Calculated properties

Crystal & Space group & System & Theory & a-axis lattice thermal conductivity of a single 100 nm grain [W/mK] & Intragranular κ_lat along the b axis (grain size 100 nm) [W/mK] & Lattice thermal conductivity along the c axis within a single 100 nm grain [W/mK] \\
\hline
marcasite-type RuTe2 & #58 & temp. 600 K & r²SCAN & 7.5 & 6.8 & 9.0 \\
Ba4FeO10Ti2 & #64 & temp. 600 K & r2SCAN+U & 1.3 & 0.91 & 1.4 \\
GaO6ScTe & #163 & temp. 600 K & r²SCAN & 4.3 & 4.3 & 3.5 \\
NiPdV2O8 & P-3m1 & at 600 K & r2SCAN+U & 4.1 & 4.1 & 4.0 \\
AgCd2InS4 & #8 & temp. 300 K & r2SCAN+rVV10 & 0.79 & 1.3 & 0.77 \\
GeSi2Se6 & C2/c & at 600 K & r2SCAN+rVV10 & 0.89 & 0.74 & 0.71 \\
BiKMg & #129 & temp. 300 K & r2SCAN+rVV10 & 2.8 & 2.8 & 0.78 \\
AlSiP & P3m1 & at 600 K & r²SCAN & 21 & 21 & 16 \\
Ba2ZnSnS5 & Cmc21 & at 600 K & r2SCAN+rVV10 & 1.1 & 0.49 & 0.60 \\
BaGd2Te4 & #62 & temp. 300 K & r2SCAN+rVV10 & 0.72 & 1.8 & 0.83 \\
Li2O8W2Zn & #2 & temp. 300 K & r²SCAN & 2.7 & 2.4 & 2.5 \\
Ba2S3Zn & #62 & temp. 300 K & r2SCAN+rVV10 & 1.4 & 1.9 & 1.2 \\